We ran vdW-DF on tetragonal HfTiAg [P4/nmm] (remark: doubtful: it includes the strain energy of another functional's geometry) and found that its energy relative to the I4mm structure is 85.54 meV/atom.